Computed values

With LAK on r²SCAN geometries, we obtain for a Ga atom (bonded to 4 O; 2.98 Å from the defect) at an O vacancy holding two H (charge +2; as one H on metal and a hydroxyl; the missing O was bonded to 2 Ga and 1 Zn; nearest metals Ga at 1.8 Å, Ga at 1.9 Å, Zn at 2.5 Å, Zn at 3.9 Å and Ga at 3.9 Å) in InGaZnO₄ in the amorphous state (remark: such values missed their lab check; a learned potential made the glass) a quadrupole coupling C_Q of ⁷¹Ga of -19.3 MHz.